First-principles data

When TiNi2Pt2 (space group C2/m) is calculated with DFT-PBEsol, the D(E) averaged from about 0.4 eV below to about 0.4 eV above E_F is 1.212 states/eV per atom, the G_H is 81.22 GPa, the E_Hill is 218.8 GPa, the highest Γ-point phonon frequency of the simulation cell is 238.4 cm⁻¹, the formation energy referenced to the I4/m phases of TiNi4 and TiPt4 is -60.85 meV atom⁻¹ and the polycrystalline Poisson's ratio ν (Hill average) is 0.347.

When antimony (space group P4/mmm) is calculated with GAM, the D(E) averaged from about 0.4 eV below to about 0.4 eV above E_F is 0.538 states/eV per atom.